Compound  Symmetry  System  Theory  Distance from the Fe atom to its nearest neighbour, O (charge +6) [Å]  Distance from the Fe atom to its nearest neighbour, O (charge +5) [Å]  Distance from the Fe atom to its nearest neighbour, O (charge +4) [Å]  Distance from the Fe atom to its nearest neighbour, O (charge +3) [Å]  Distance from the Fe atom to its nearest neighbour, O (charge +2) [Å]  Distance from the Fe atom to its nearest neighbour, O (charge 0) [Å]
ceria (CeO2)  Fm-3m  interstitial Fe  DD-RSH-CAM  1.91  1.93  1.92  1.92  2.27  2.20